First-principles data

Crystal	Space group	System	Method	Remark	Defect formation energy [eV]
Rb3PoH	R-3m	neutral O interstitial, 35-atom cell, from the pure elements	vdW-DF2	doubtful: it includes the strain energy of another functional's geometry	-0.81
ScPdNi4	F-43m	neutral Ni-on-Pd antisite, 24-atom cell, from the pure elements	LDA	doubtful: it includes the strain energy of another functional's geometry	0.97
RhTa2C	R-3m, No. 166	neutral rhodium vacancy, 28-atom supercell, elemental reference states	MS-B86bl	doubtful: it includes the strain energy of another functional's geometry	3.02
Ti4Pt4Ge3Si	R3m	neutral Pt vacancy (site 3 of 4), 36-atom cell, from the pure elements	HSE06	doubtful: it includes the strain energy of another functional's geometry	4.16